First-principles data

With PBEsol+D3(BJ), we obtain for Ba2Ag2BiSb in P-3m1 (2 + 2 superlattice) (remark: doubtful: it includes the strain energy of another functional's geometry) an E_form of -0.7 eV/atom.

With r2SCAN meta-GGA, we obtain for Ag2AsPSe2 in #11 (1/1 superlattice) an E_form of -0.1 eV/atom.

Calculations on BiCoGaInLa in #25 (2/2 superlattice) with r2SCAN meta-GGA yield an E_form of -0.4 eV/atom.

With DFT (PBEsol), we obtain for AlCo2GaGe2 in #26 (1/1 superlattice) an E_form of -0.3 eV/atom.

Calculations on GaHgInS4 in #3 (2/2 superlattice) with DFT-LDA (remark: doubtful: it includes the strain energy of another functional's geometry) yield an E_form of -0.6 eV/atom.

Calculations on yttrium diselenide in #71 with r2SCAN-L (remark: doubtful: it includes the strain energy of another functional's geometry) yield an E_form of -1.7 eV/atom.

Calculations on delafossite copper(I) aluminate in #166 with SevenNet-l3i5 (machine-learned potential) yield an E_form of -2.1 eV/atom.

With DFT (PBEsol), we obtain for MgCdSe2 in P4/mmm an E_form of -0.8 eV/atom.

With DFT-LDA, we obtain for AlCoFeGaIr2Mn2 in #25 (1/1 superlattice) (remark: doubtful: it includes the strain energy of another functional's geometry) an E_form of -0.2 eV/atom.

Calculations on LuCuSi in P63/mmc with DFT (PBEsol) yield an E_form of -0.7 eV/atom.

With r2SCAN+D3(BJ), we obtain for MgSb4Sn2Zn in #82 (1/1 superlattice) (remark: doubtful: it includes the strain energy of another functional's geometry) an E_form of -0.1 eV/atom.

With HSE06 hybrid DFT, we obtain for CdMgSeTe in #8 (2/2 superlattice) (remark: doubtful: it includes the strain energy of another functional's geometry) an E_form of -0.8 eV/atom.

Calculations on hexagonal molybdenum monophosphide with MACE-MPA-0 (machine-learned potential) yield an E_form of -0.7 eV/atom.

In the lab, BrCl2Rb (phase not stated) shows a formation enthalpy of -116.2 kcal/mol (298 K). With PBEsol+D3, we obtain for BrCl2Rb in #166 an E_form of -1.3 eV/atom.

Calculations on Ru3Ta2Ti2W in #99 (2/2 superlattice) with OFR2 yield an E_form of -0.5 eV/atom.

With r2SCAN meta-GGA, we obtain for LaAu4Ag in F-43m an E_form of -0.5 eV/atom.